## GaN, aluminum-tin pair (Al_{Ga}–Sn_{Ga}), net charge +1 e
r2SCAN meta-GGA results
Bader charge of one N atom 1.1 Å from the defect center: -1.77 e
Bader charge of one N atom 2.4 Å from the defect center: -1.81 e
Bader charge of one N atom 2.5 Å from the defect center: -1.80 e
average partial charge from Bader analysis of 2 nitrogen atoms 2.6 Å away from the defect center: -1.60 e
average partial charge from Bader analysis of 3 gallium atoms 2.8 Å away from the defect center: 1.62 e
Bader charge of one N atom 3.3 Å from the defect center: -1.81 e

## uncovered (111) face of nickel, N atom (in C6H18N3Ti; bonded to 2 C and Ti; one of 2 alike) of the adsorbed product of the step Ti(NMe2)4 → Ti(NMe2)3* + NMe2*, adsorbed at an areal density of 1.20/nm²
r²SCAN on r²SCAN+rVV10 geometries results
remark: the product may have lower forms; the hole is probably overscreened in this small cell
Bader atomic charge q(N) in the core-hole final state, hole charge counted: -1.18 e
number of electrons gained by the adsorbate on core-hole formation from Bader analysis, which overestimates the charge transfer: 0.71

## WSi₂ [I4/mmm, No. 139], Nᵢ migration, rate-limiting transition state for 3D diffusion, N adjacent to 3 Si
r2SCAN meta-GGA results
net Bader charge of nitrogen: -2.08 e
QTAIM atomic basin volume of N: 10.5 Å³

## one nitrogen atom introduced into the amorphous Ta₇₅Si₂₅ structure, in one cell, at the highest saddle of the easiest endless path, with nearby atoms Ta 1.93, Ta 1.95, Ta 2.03, Ta 2.38 Å away
r2SCAN meta-GGA results
remark: a learned potential made the glass
Bader effective charge of N: -1.55 e
partial atomic volume Ω_N (rough estimate): 9.6 Å³
maximum host-atom displacement (Ta atom): 0.45 Å

## diamond-cubic Ge [Fd-3m], N on Ge's site next to Si on Ge's site, at the measured lattice, charge +1, atom: N with 1 Si at 1.91 Å and 3 Ge at 2.18 Å, part of the defect
r2SCAN meta-GGA results
net Bader charge on N in the ground state: -1.56 e

## one nitrogen atom introduced into the amorphous Ta₅₀N₃₂O₁₈ structure, in one cell, at the highest saddle of the easiest endless path, with nearby atoms Ta 1.95, Ta 1.96, Ta 2.02, Ta 2.15 Å away
r2SCAN meta-GGA results
remark: a learned potential made the glass
Bader effective charge of N: -1.54 e
partial atomic volume Ω_N (rough estimate): 9.8 Å³
maximum host-atom displacement (Ta atom): 0.24 Å

## bare cubic TaN(100), distorted, N atom (bonded to 2 C and W, and to Ta of the surface; one of 2 alike) of intact adsorbed W(NtBu)2(NMe2)2, coverage 0.65 per nm²
r²SCAN on r²SCAN+rVV10 geometries results
remark: the thin slab distorts; the surface is metastable, as it has a lower form; at best metastable, as a reacted form is lower; a bond of the surface opens
net Bader charge of the nitrogen atom in the ground state: -1.26 e
Bader atomic charge q(N) in the core-hole final state, hole charge counted: -1.20 e
number of electrons gained by the adsorbate on core-hole formation from Bader analysis, which overestimates the charge transfer: 0.59

## clean β-Ga₂O₃(010) surface, N atom (bonded to 2 C, and to Ga of the surface) of intact adsorbed pyridine, adsorbed at an areal density of 0.73/nm²
r²SCAN on r²SCAN+rVV10 geometries results
remark: the surface is metastable, as it has a lower form; less sure, as electrons probably drifted into a level that the hole pulls down
Bader atomic charge q(N) in the core-hole final state, hole charge counted: -1.23 e
number of electrons gained by the adsorbate on core-hole formation from Bader analysis, which overestimates the charge transfer: 0.28

## hydroxylated (0001) surface of hexagonal La₂O₃ with 10.0 OH groups per nm², N atom (in C4H12N2Zr; bonded to 2 C and Zr; one of 2 alike) of the adsorbed product of the step O-H* + O-Zr(NMe2)3* → (O)2Zr(NMe2)2* + HNMe2 (earlier: Zr(NMe2)4 binds at O-H and loses NMe2 as HNMe2), adsorbed at an areal density of 0.83/nm²
r²SCAN on r²SCAN+rVV10 geometries results
remark: one of several forms of this termination; the surface is metastable, as it has a lower form; the product may have lower forms; a little less sure, as it converged slowly
Bader atomic charge q(N) in the core-hole final state, hole charge counted: -1.22 e
number of electrons gained by the adsorbate on core-hole formation from Bader analysis, which overestimates the charge transfer: 0.22

## hydroxylated cubic bixbyite In₂O₃(111) (3.4 bridging OH/nm²), N atom (in C6H18N3Ti; bonded to 2 C and Ti, and to In of the surface; one of 2 alike) of the adsorbed product of the step O-H* + Ti(NMe2)4 → O-Ti(NMe2)3* + HNMe2, adsorbed at an areal density of 0.56/nm²
r²SCAN on r²SCAN+rVV10 geometries results
remark: the product may have lower forms
net Bader charge of the nitrogen atom in the ground state: -1.26 e
Bader atomic charge q(N) in the core-hole final state, hole charge counted: -1.20 e
number of electrons gained by the adsorbate on core-hole formation from Bader analysis, which overestimates the charge transfer: 0.26
max–min spread in initial-state N 1s chemical shifts among like atoms: 0.24 eV

## β-Si₃N₄ (0001) with surface densities of 6.0 nm⁻² for NH₂ and 6.0 nm⁻² for NH, N atom (in a molecule with no bond to the surface; bonded to 2 C and Ta; N-C 1.45 Å, N-Ta 2.04 Å; one of 4 alike) of intact adsorbed Ta(NMe2)5, adsorbed at an areal density of 0.67/nm²
r²SCAN on r²SCAN+rVV10 geometries results
net Bader charge of the nitrogen atom in the ground state: -1.28 e
Bader atomic charge q(N) in the core-hole final state, hole charge counted: -1.19 e
number of electrons gained by the adsorbate on core-hole formation from Bader analysis, which overestimates the charge transfer: 0.06
max–min spread in initial-state N 1s chemical shifts among like atoms: 0.09 eV

## AlN, hafnium-vacancy pair (Hf_{Al}–V_{N}), charge -2, atom: N with 3 Al at 1.85 to 1.89 Å and 1 Hf at 2.18 Å, 2.2 Å from the defect
r2SCAN meta-GGA results
remark: the vacancy's electrons may be shared out unevenly
net Bader charge on N in the ground state: -2.28 e
defect-induced change in the Bader charge on nitrogen: 0.12 e

## aminated m-HfO₂(001) with 3.8 bridging NH₂/nm² and 3.8 bridging OH/nm², surface N atom (bonded to 2 H, O and Hf; donating an H bond to F; 0.2 Å above the adsorbate-free surface's top heavy atom) beside reacted ClF3 (split into ClF (with no bond to the surface) and 2 × F (on Hf)), adsorbed at an areal density of 0.95/nm²
r²SCAN on r²SCAN+rVV10 geometries results
remark: the surface is metastable, as it has a lower form; other products may be lower; less sure, as electrons probably drifted into a level that the hole pulls down
Bader atomic charge q(N) in the core-hole final state, hole charge counted: -0.88 e

## uncovered (110) face of molybdenum, N atom (in C4H11NSi; bonded to 2 C and Si, and to Mo of the surface) of reacted SiH3(NEt2) (split into C4H11NSi (on Mo) and 2 × H (on Mo)), adsorbed at an areal density of 0.89/nm²
r²SCAN on r²SCAN+rVV10 geometries results
remark: other products may be lower
net Bader charge of the nitrogen atom in the ground state: -1.46 e
Bader atomic charge q(N) in the core-hole final state, hole charge counted: -1.32 e
number of electrons gained by the adsorbate on core-hole formation from Bader analysis, which overestimates the charge transfer: 0.68

## uncovered (100) face of copper, N atom (in C6H16NSi; bonded to 2 C and Si) of reacted SiH3(NiPr2) (split into C6H16NSi (on Cu) and H (on Cu)), adsorbed at an areal density of 0.99/nm²
r²SCAN on r²SCAN+rVV10 geometries results
remark: other products may be lower
net Bader charge of the nitrogen atom in the ground state: -1.54 e
Bader atomic charge q(N) in the core-hole final state, hole charge counted: -1.33 e
number of electrons gained by the adsorbate on core-hole formation from Bader analysis, which overestimates the charge transfer: 0.59

## F/Si(100)-(2×1) (1 ML, one F per dimer atom), N atom (in C2H6N; bonded to 2 C, and to Si of the surface) of reacted HfCp(NMe2)3 (split into C9H17FHfN2 (with F from the slab, with no bond to the surface) and C2H6N (on Si)), adsorbed at an areal density of 0.85/nm²
r²SCAN on r²SCAN+rVV10 geometries results
remark: other products may be lower
net Bader charge of the nitrogen atom in the ground state: -1.59 e
Bader atomic charge q(N) in the core-hole final state, hole charge counted: -1.35 e
number of electrons gained by the adsorbate on core-hole formation from Bader analysis, which overestimates the charge transfer: 0.22